First-principles data

Q: What does HSEsol give for RbNbS3 [P63mc]?
A: The formation energy from the elements is -1.18 eV atom⁻¹.